Computed values

crystal	space group	system	theory	remark	result
elemental silicon	-	In_Si–Feᵢ center, charge +1, spin 2, about Cs symmetry, nucleus: Si with 4 Si at 2.35 to 2.40 Å and 1 Fe at 2.74 Å, 2.74 Å from the atom with the most spin, mean of 2 alike	DFT-HSE06	-	Voronoi spin population of the atom 0.024 electrons; PAW-sphere s spin population of the atom 0.002 electrons; net p-electron spin within the atom's projector augmented-wave sphere 0.009 electrons; d-projected spin magnetization within the atom's PAW sphere 0.002 electrons
monoclinic hafnium(IV) oxide	-	In_Hf–Va_O center, charge +2, spin 1/2, on the O site with 3 Hf at a mean 2.08 Å, about C1 symmetry, nucleus: Hf with 7 O at 2.06 to 2.24 Å, 3.38 Å from the atom with the most spin	DD-PBE0 on HSE06 geometries	-	Voronoi spin population of the atom -0.003 electrons
4H-carborundum	P6₃mc	Al_Si center, 4H polytype, charge 0, spin 1/2, on the hexagonal site of Si, about C1 symmetry, nucleus: Si with 4 C at 1.86 to 1.90 Å, 1.86 Å from the atom with the most spin	DFT-HSE06	the cell is far too small for this state; sensitive to the k-mesh	Voronoi spin population of the atom 0.004 electrons; PAW-sphere s spin population of the atom -0.002 electrons; net p-electron spin within the atom's projector augmented-wave sphere 0.002 electrons; d-projected spin magnetization within the atom's PAW sphere 0.006 electrons
β-trisilicon tetranitride	P6₃/m	Y_Si center, charge 0, spin 1/2, about Cs symmetry, nucleus: Si with 4 N at 1.73 to 1.75 Å, 3.32 Å from the atom with the most spin, mean of 4 alike	DFT-HSE06	-	Voronoi spin population of the atom 0.000 electrons; net p-electron spin within the atom's projector augmented-wave sphere -0.001 electrons; d-projected spin magnetization within the atom's PAW sphere 0.001 electrons
zinc-blende SiGe	-	P_Ge–Va_Si center, an ordered alloy, charge -1, spin 1, about C3v symmetry, nucleus: Ge with 4 Si at 2.40 to 2.42 Å, 4.12 Å from the atom with the most spin, mean of 6 alike	r²SCAN on HSE06 geometries	the ground state is unsure	Voronoi spin population of the atom 0.031 electrons
alpha-quartz silicon(IV) oxide	-	Sn_Si center, charge -1, spin 1/2, about C1 symmetry, nucleus: Sn with 4 O at 1.98 to 2.07 Å, part of the defect and with the most spin	DFT-HSE06	a lower, rearranged state exists	Voronoi spin population of the atom 0.444 electrons; PAW-sphere s spin population of the atom 0.301 electrons; net p-electron spin within the atom's projector augmented-wave sphere 0.078 electrons; d-projected spin magnetization within the atom's PAW sphere 0.021 electrons; f component of the site's PAW-sphere spin magnetisation 0.012 electrons